With r2SCAN on HSE06 geometries, we obtain for a Ta_Si center in Si (elemental silicon) (charge 0, spin 1/2, about D2d symmetry, nucleus: Si with 3 Si at 2.35 Å and 1 Ta at 2.51 Å, 2.51 Å from the atom with the most spin, mean of 4 alike) a local spin population from Voronoi analysis of 0.025 electrons.